| crystal | space group | system | theory | remark | result |
|---|---|---|---|---|---|
| VGe2 | I4/mmm | - | PET-OMat-S (machine-learned potential) | - | single-crystal elastic constant C44 125.1 GPa; Poisson's ratio (Hill) 0.222; longitudinal sound speed in the polycrystalline material 5.847 km s⁻¹; polycrystalline shear wave velocity 3.494 km s⁻¹; elastic-constant Debye temperature T_D 467.6 K |
| Si2CSn | Pmm2 | at 3 GPa | r2SCAN | - | lattice constant b 4.499 angstrom; ρ_calc 4.720 g/cm³; mean nearest-neighbour distance 2.189 angstrom; d_max from C to its first coordination shell 2.250 angstrom |
| Pb2SeS3 | Fmm2 | - | HSE06 | - | calculated energy band gap 0.5 eV |
| AlGa3P2As2 | R3m | - | HSE06 | - | calculated direct band gap 1.958 eV |
| Ti8AgPdZn2 | I4/mmm | -1% uniaxial strain along [001] | PET-MAD-S 1.6 (machine-learned potential) | doubtful: it relaxed to a cell whose proportions differ from the given one's by over 8% | cell volume per atom 16 Å³/atom |
| SnCd4Se4Te | R3m | under biaxial strain of +2.4% in the (0001) plane | PBEsol | - | density of states within about 0.2 eV of the Fermi energy 0.148 states/eV per atom; energy relative to the unstrained structure 7.905 meV/atom; average in-plane stress (tensile positive) 2.224 GPa |
| La4Y2Ge3Se3 | C2/m | - | r2SCAN | - | cell volume per atom 29 Å³/atom |
| Ru2Ir9Co | P4/mmm | under biaxial strain of -1.2% in the (001) plane | MS1 | doubtful | largest single-site spin moment (m_max) 1.668 μB |
| WNbSeTe3 | P3m1 | +2.25% shear strain between [1-100] and [11-20] | r²SCAN+rVV10 | - | density of states within about 0.4 eV of the Fermi energy 0.459 states/eV per atom; energy relative to the unstrained structure 1.514 meV/atom; shear stress σ_s 0.839 GPa |
| Ti4NiAg | P4/mmm | under biaxial strain of -1% in the (110) plane | r2SCAN | - | cell volume per atom 16 Å³/atom |
| Sr3Ga2Se6 | I4/mmm | - | TM | - | density of states within about 0.4 eV of the Fermi energy 0.209 states/eV per atom |
| NaCaTlSi | F-43m | - | PBEsol | - | longitudinal sound speed in the polycrystalline material 3.658 km s⁻¹; polycrystalline shear wave velocity 2.124 km s⁻¹; elastic-constant Debye temperature T_D 243.3 K |
| In2TaNbO8 | P2 | under biaxial strain of +2.4% in the (010) plane | PET-MAD-S 1.6 (machine-learned potential) | - | cell volume per atom 12 Å³/atom |
| AlGa4NAs4 | R3m | - | r2SCAN | - | lattice parameter a 3.843 angstrom; c lattice constant 47.26 angstrom; ρ_calc 5.105 g/cm³; mean nearest-neighbour distance 2.293 angstrom |
| MnCr2SiSe6 | R3 | under biaxial strain of +1% in the (0001) plane | r2SCAN | - | cell volume per atom 21 Å³/atom |
| BeHgPbSe4 | Aem2 | - | MACE-MPA-0 (machine-learned potential) | - | formation enthalpy -0.3 eV atom⁻¹ |